{"formula": "RbKTl₂Br₂Cl₂", "sg": "P2/m, #10", "xc": "PET-MAD-S 1.6 (machine-learned potential)", "average volume per atom [A^3/atom]": 36.1}
{"formula": "Cu₂Si₂S₃O₃", "sg": "Pmm2, #25", "xc": "HSE06+D3(BJ)", "remark": "doubtful", "formation energy per atom [eV per atom]": -1.12}
{"formula": "In₃GaN₃Sb", "sg": "Pmm2, #25", "xc": "r²SCAN+SOC", "formation energy per atom [eV per atom]": 0.03}
{"formula": "VS₂", "sg": "R3̄m, #166", "xc": "LDA (VWN)", "magnetic moment per atom [μ_B/atom]": 0.01}
{"formula": "WTeCl₄", "sg": "P1̄, #2", "xc": "rev-vdW-DF2", "harmonic mean of the directional hole effective masses [m_e]": 1.285}
{"formula": "Co3Ni", "sg": "Pm-3m", "xc": "HISS", "remark": "doubtful: the cell isn't fully relaxed", "calculated band-gap energy [eV]": 0.00}
{"formula": "Li3TaSe4", "sg": "P-43m", "xc": "PET-OMat-S (machine-learned potential)", "remark": "without LO-TO splitting", "maximum zone-center phonon frequency (no LO-TO splitting) [cm⁻¹]": 371}
{"formula": "Ta2Nb4CN2", "sg": "C2", "xc": "SevenNet-0 (machine-learned potential)", "bulk elastic modulus [GPa]": 272}
{"formula": "Ga7NP3As3", "sg": "R3m", "xc": "PET-OMat-S (machine-learned potential)", "formation energy per atom [eV per atom]": -0.26}
{"formula": "BaPtAlSn2", "sg": "Imm2", "xc": "DFT-LDA", "density of states within about 0.2 eV of the Fermi energy [states/eV per atom]": 0.339}
{"formula": "Ca₆S₅Se", "sg": "C2/m, #12", "case": "-2% [100] uniaxial strain", "xc": "HSE", "calculated min. direct gap [eV]": 3.897}
{"formula": "Sc3HfNb2P6", "sg": "C2/m", "xc": "HSE", "formation energy per atom [eV per atom]": -1.35}